Computed values

Compound, Space group, lab value, Method, Energy of formation [eV per atom]
Ca2Al2O5, Immm, Ca2Al2O5 (phase not stated): formation enthalpy -704 kcal/mol (298 K), PBEsol, -2.8